DFT results

## O interstitial near the amorphous HfO₂/amorphous In₂O₃ interface, 0.0 Å into the amorphous HfO2 from interface 1, bonded to 1 Hf + 2 O at charge +2, bonded to 2 Hf + 1 In at charge -2
HSE06 results
remark: one site in one model; a metastable level; not converged with the cell's size; this method missed its lab check; includes rebonding
vertical charge transition level above the VBM of amorphous In₂O₃ (charge -2 → -1): 0.23 eV
lattice relaxation energy following the vertical -2 → -1 transition: 1.15 eV
total mass-weighted displacement, -1/-2: 9.8 amu^½ Å